N_O defect in a-In-Ga-Zn-O with a cation ratio of In:Ga:Zn = 1:1:2, at an O site originally bonded to Ga at 1.92 Å, Zn at 1.94 Å, Zn at 2.03 Å, In at 2.20 Å; DFT-r2SCAN (remark: a learned potential made the glass; not checked against measurements, and a related check on crystals missed; a single hole may be bound too weakly; one site in one model); (1+/0) charge transition level below the CBM 0.90 eV; (0/1−) charge transition level below the CBM 0.63 eV; (1+/0) charge transition level above the VBM 0.45 eV; (0/1−) charge transition level above the VBM 0.72 eV